DFT results

r²SCAN predicts that titanium diphosphide in Pnma has an incompressibility of 137 GPa.
r²SCAN predicts that hexagonal rhodium monoboride has an incompressibility of 295 GPa.